Calculated properties

Calculations on a neutral Te-site vacancy (VTe) in tetragonal GeHgK2Te4 (space group I-42m, tetragonal) with r2SCAN yield a M_tot(with vacancy) − M_tot(pristine) of 0.00 Bohr magnetons.

Calculations on the (131) surface of Hf5TiN6 (space group C2/m) with r2SCAN yield a vacuum work function of 2.2 eV.

Calculations on tetragonal double perovskite strontium zinc tungstate with HSE06 yield a calculated min. direct gap of 4.81 eV, a density of 6.92 g/cm³ and an energy relative to competing phases of 1 meV per atom.

Calculations on trigonal AlCaHSi (space group P3m1, trigonal) with HSE06 yield a calculated VBM–CBM gap of 0.9 eV.